First-principles data

Task: estimate the r²SCAN with HSE06 band edges result for a NbV gate on a-SiO₂ (remark: a learned potential made the glass; doubtful).
Answer: hole barrier 5.326 eV

Task: estimate the r²SCAN+rVV10 result for K(110) in contact with LaScO₃(100) (orthorhombic perovskite structure).
Answer: spacing 2.50 Å

Q: What does hybrid DFT (HSE06) give for the AgGaS₂(103)/AgAlSe₂(103) heterojunction (remark: not checked against measurements)?
A: The valence offset (film less substrate) is -0.16 eV and the conduction offset (film less substrate) is -0.20 eV.

Q: What does r²SCAN+rVV10 give for Al₃Sc(111) in contact with BN(0001) (layered boron nitride structure)?
A: The spacing is 3.75 Å.

Q: What does r²SCAN+rVV10 give for the HgIn(011̄2)/Be(0001) interface?
A: The work of separation is 1.44 J/m², the shortest distance across is 2.55 Å and the contact potential is -1.48 eV.

Q: What does r²SCAN+rVV10 give for the Co₂Al₉(101)/MoSe₂(0001) interface?
A: The shortest distance across is 2.29 Å and the interface dipole is -0.22 eV.

Task: estimate the r²SCAN+rVV10 with HSE06 band edges result for the AgYTe₂(101)/La₂O₂Se(0001) heterojunction.
Answer: valence offset (film less substrate) 0.43 eV and conduction offset (film less substrate) -1.39 eV

Task: estimate the r²SCAN+rVV10 result for the Sr₂Sn(100)/Cs₂SnCl₆(100) interface.
Answer: work of separation 0.35 J/m², shortest distance across 2.76 Å and interface dipole -1.44 eV

Q: What does r²SCAN+rVV10 give for the tetragonal ZrO₂(001)/SiO₂(110) (I4̄2d) interface?
A: The shortest distance across is 1.64 Å and the interface dipole is -1.08 eV.

Q: What does DFT (r2SCAN) give for Mg substituting for Ga or In at the TiN(001)/In₀.₅Ga₀.₅As(001) interface (2D concentration of 0.72×10¹⁴ atoms per cm²) (remark: the Fermi level reaches a band edge; includes band bending; an idealized interface; this method failed its lab check on Si and Ge)?
A: The shift of the electron barrier (doped less clean) is 0.58 eV.

Q: What does r²SCAN+rVV10 with HSE06 band edges give for the Si₂N₂O(110)/AlGaN₂(010) [wurtzite (10-10)] heterojunction?
A: The valence offset (film less substrate) is -0.22 eV and the conduction offset (film less substrate) is 2.04 eV.

Q: What does r²SCAN+rVV10 give for the CdTe(110)/InGaSb₂(100) [zincblende (110)] interface, fit 3?
A: The work of separation is 0.44 J/m², the shortest distance across is 2.55 Å and the interface dipole is -0.03 eV.

Task: estimate the r²SCAN+rVV10 result for RuAl(110) in contact with CaZrO₃(001) (orthorhombic perovskite structure) (remark: this method failed a lab check: a work of adhesion's change between two substrates).
Answer: work of separation 1.47 J/m², work of adhesion (at most twice the metal's surface energy) 1.47 J/m² and contact angle 117 degrees

Q: What does r²SCAN+rVV10 give for P4/mbm YB4(110) on Pmmn Cu3Al(001)?
A: The work of separation is 2.90 J/m², the shortest distance across is 2.00 Å and the contact potential is 0.03 eV.

Q: What does r²SCAN+rVV10 with HSE06 band edges give for the ZnTe(110)/BiInO₃(010) heterojunction?
A: The valence offset (film less substrate) is 1.64 eV.

Task: estimate the r²SCAN+rVV10 with HSE06 band edges result for F-43m CuBr(110) on P-4m2 InGaAs2(112) [zincblende (110)] (remark: not checked against measurements).
Answer: valence offset (film less substrate) -0.59 eV and conduction offset (film less substrate) 1.03 eV